r2SCAN meta-GGA predicts that ScAgAu<sub>4</sub> (space group C2/m, No. 12) has a color coordinate L* of 74, an a* coordinate in CIELAB color space of 5, a CIELAB b* (+ yellow, − blue) of 9 and a C* of 10.